Calculated properties

Si(100)-(2×1), with one H on each dimer atom, etch step F2(g) → F (on a further Si and a further Si) + F (on the site's own Si), with the surface's Si-Si parted (the first reaction of F2 near the Si-Si back bond of (*Si)2SiF2; once the site has reacted with 1 HF), 1.18 nm² cell by HSE06-D3(BJ)//r2SCAN+rVV10 (remark: not checked against measurements) → reaction energy from the separated reactants to the product -5.59 eV